[optB88-vdW//r²SCAN+rVV10] pristine W(110), reaction [C4H9S]* + Si(OH)(OtBu)3 → OH* + [C4H9S]Si(OtBu)3 (Si(OH)(OtBu)3 = tris(tert-butoxy)(hydroxy)silane) at a full inhibitor layer of butanethiol (bound by BuSH → C4H9S* + ½ H2; 6.1 per nm²), less one molecule per cell,, surface cell area 1.48 nm² (remark: not checked against measurements; a surface atom is drawn up, over an unknown barrier; an inhibitor lifts off the surface, over an unknown barrier; from a constrained structure, not a true saddle; the reference layer relaxed to a lower form): transition-state energy (relative to the separated reactants) = 7.89 eV, activation barrier (from the adsorbed state) = 8.90 eV
[rev-vdW-DF2//r²SCAN+rVV10] amorphous SiO2 with 4.1 OH per nm², reaction [C6H5O]* + MoO2Cl2 → Cl* + [C6H5O]MoO2Cl at a full inhibitor layer of phenol (bound by phenol + OH* → C6H5O* + H2O; 4.1 per nm²), less one molecule per cell,, 1.45 nm² cell (remark: not checked against measurements; one patch of a glass that a learned potential made; the slab has a lower form): transition-state energy (relative to the separated reactants) = 1.41 eV, activation barrier (from the adsorbed state) = 1.83 eV, reaction energy (from the separated reactants to the adsorbed products) = 0.36 eV, reaction energy (from the separated reactants to the separated products) = 0.70 eV
[rev-vdW-DF2//r²SCAN+rVV10] pristine Mo(110), reaction [C8H18O3P]* + Mo(CO)6 → [C8H18O3P]Mo(CO)5* + CO at a full inhibitor layer of octylphosphonic acid (bound by OctPO3H2 → PC8H18O3* + ½ H2; 5.9 per nm²), less one molecule per cell,, surface cell area 1.54 nm² (remark: not checked against measurements; from a constrained structure, not a true saddle; the reference layer relaxed to a lower form): transition-state energy (relative to the separated reactants) = 5.70 eV, activation barrier (from the adsorbed state) = 6.20 eV
[rev-vdW-DF2//r²SCAN+rVV10] clean TiN (100) facet, reaction [CH3O]* + Mo(cht)(CO)3 → [CH3O]Mo(cht)(CO)2* + CO (Mo(cht)(CO)3 = tricarbonyl(cycloheptatriene)molybdenum) at a full inhibitor layer of trimethoxy(propyl)silane (bound by Si(nPr)(OMe)3 → SiC5H13O2* + CH3O*; 1.7 per nm²), surface cell area 1.78 nm² (remark: not checked against measurements; a spectator ligand has slipped on or left its metal; an unconfirmed saddle): transition-state energy (relative to the separated reactants) = 1.28 eV, activation barrier (from the adsorbed state) = 1.89 eV
[optB88-vdW//r²SCAN+rVV10] pristine Cu(111), reaction Cu(hfac)2 → Cu(hfac)* + hfac* (Cu(hfac)2 = bis(hexafluoroacetylacetonato)copper) at a full inhibitor layer of aniline (bound by aniline → C6H6N* + ½ H2; 5.4 per nm²), surface cell area 1.48 nm² (remark: not checked against measurements; a lower path may exist; an inhibitor lifts off the surface, over an unknown barrier; from a constrained structure, not a true saddle; includes a rearrangement of the surface; the inhibitors move aside, over an unknown barrier): transition-state energy (relative to the separated reactants) = 5.57 eV, shift of the transition-state energy by the inhibitor (inhibited less uninhibited surface, each at its best site) = 7.33 eV
[HSE06-D3(BJ)//r²SCAN+rVV10] a-HfO₂ slab with 6.7 surface OH per nm², reaction Hf(NMe2)4 → HfC8H24N4(H)* (in which the surface's O-H bond parts, with what it took from the surface in brackets; Hf(NMe2)4 = tetrakis(dimethylamido)hafnium) at a full inhibitor layer of butanoic acid (bound by nPrCOOH + OH* → C4H7O2* + H2O; 5.0 per nm²), less one molecule per cell,, surface cell area 1.19 nm² (remark: not checked against measurements; one patch of a glass that a learned potential made): transition-state energy (relative to the separated reactants) = 0.35 eV, activation barrier (from the adsorbed state) = 1.24 eV
[optB88-vdW//r²SCAN+rVV10] bare Ru(0001), reaction Ru(EtCp)2 → C14H17Ru* + H* (by C-H scission; Ru(EtCp)2 = bis(ethylcyclopentadienyl)ruthenium) at a full inhibitor layer of phenol (bound by phenol → C6H5O* + ½ H2; 2.5 per nm²), 1.57 nm² cell (remark: not checked against measurements; the inhibitors move aside, over an unknown barrier): transition-state energy (relative to the separated reactants) = 1.33 eV, activation barrier (from the adsorbed state) = 2.44 eV, shift of the transition-state energy by the inhibitor (inhibited less uninhibited surface, each at its best site) = 3.00 eV, reaction energy (from the separated reactants to the adsorbed products) = 0.63 eV